Mg₂BN₂Br (C2/c) was studied in HSE06 hybrid DFT, where its theoretical min. direct gap equals 5.09 eV and its theoretical SOC-corrected band gap equals 4.61 eV.